## monoclinic Ga3AlSb4 (Pm)
DFT-r2SCAN results
energy of formation: -0.2 eV per atom

## tetragonal BeMgCd2Te4 (P-42m)
DFT (LDA) results
remark: doubtful: it includes the strain energy of another functional's geometry
energy of formation: -0.4 eV per atom

## cubic VFeCoSn (F-43m)
r²SCAN-L results
energy of formation: -0.1 eV per atom

## AgIn5S4Se4 (P-42m)
DFT (LDA) results
remark: doubtful: it includes the strain energy of another functional's geometry
energy of formation: -0.5 eV per atom

## tetragonal K2NaNbO4 (I-4)
WC results
remark: doubtful: it includes the strain energy of another functional's geometry
energy of formation: -2.2 eV per atom

## cubic Ta3Pd (Pm-3n)
DFT-PBEsol results
energy of formation: -0.2 eV per atom

## Sr2SiGeO6 (P21)
DFT (LDA) results
remark: doubtful: it includes the strain energy of another functional's geometry
energy of formation: -3.0 eV per atom

## rhombohedral Ba2SrCa3As6 (R32)
BEEF-vdW results
energy of formation: -1.1 eV per atom

## rhombohedral TaNiCo3Cu (R3m)
DFT-PBEsol results
energy of formation: 0.0 eV per atom

## cubic NaCu3TiS4 (P-43m)
DFT-r2SCAN results
energy of formation: -1.0 eV per atom

## rhombohedral SrPd2Ga (R-3m)
DFT-r2SCAN results
energy of formation: -0.7 eV per atom

## cubic TiRhCuPb (F-43m)
DFT-PBEsol results
energy of formation: -0.2 eV per atom

## orthorhombic Sr2PdPtGe6 (Amm2)
MACE-MPA-0 (machine-learned potential) results
energy of formation: -0.6 eV per atom

## tetragonal MnPtNi2 (P4/mmm)
DFT-r2SCAN results
energy of formation: -0.4 eV per atom

## Y6Cu2AlIn3 (I4mm)
r²SCAN-L results
remark: doubtful: it includes the strain energy of another functional's geometry
energy of formation: -0.4 eV per atom

## trigonal Ni4BiP3Te4 (P3m1)
optB88-vdW results
remark: doubtful: it includes the strain energy of another functional's geometry
energy of formation: -0.1 eV per atom